Computed values

Q: What does r2SCAN give for Al<sub>2</sub>Pd<sub>8</sub>Pt (space group C2/m)?
A: The avg. Bader charge (Pd) is -0.46 e, the avg. Bader charge (Pt) is -0.28 e and the avg. Bader charge (Al) is 1.97 e.